DFT results

formula; case; functional; remark; result
fluorine-passivated wurtzite ZnO(10-10) with 11.9 fluorine atoms per nm²; ligand transfer F* + HfCl4 → Cl* + HfFCl3, which hands Cl to a top Zn atom (originally bonded to 4 F and 1 O), surface area of 1.34 nm² per cell; rev-vdW-DF2//r²SCAN+rVV10; "r2SCAN+rVV10 missed its lab check on barriers; a higher saddle may lie on the way; a more strongly bound state lies off this path; the saddle may be that of another motion; the surface is metastable, as it has a lower form"; largest cumulative energy rise from any state to a later one on the reaction and desorption pathway 0.89 eV
inward diffusion of O at the Mo/Si-terminated tetragonal MoSi2(110) surface; 1.9 O atoms/nm², from its most stable site on the surface to that up to 2.15 Å deep; r²SCAN+rVV10 on rescaled rev-vdW-DF2 geometries; not checked against measurements; overall activation barrier E_a (not ZPE-corrected) 2.46 eV
Si(100)-(2×1), with one H on each dimer atom; "reaction Si-H* + Co(iPr-amd)2 → Si-Co(iPr-amd)* + HiPr-amd (ligand exchange on a hydrogen-ended surface; iPr-amd = N,N'-diisopropylacetamidinato), 1.18 nm² cell"; rev-vdW-DF2//r²SCAN+rVV10; not checked against measurements; max(E_j − E_i) over all states i and later states j of the reaction path, including the desorbed state 1.38 eV
α-Al₂O₃(0001) slab with a fluorinated surface holding 10.2 F per nm²; ligand transfer F* + Zn(CH3)2 → CH3* + ZnF(CH3), which hands CH3 to a top Al atom (originally bonded to 2 O and 2 F), surface area of 1.37 nm² per cell; HSE06-D3(BJ)//r²SCAN+rVV10; "r2SCAN+rVV10 missed its lab check on barriers; a more strongly bound state lies off this path; the starting site has a lower form"; largest cumulative energy rise from any state to a later one on the reaction and desorption pathway 1.16 eV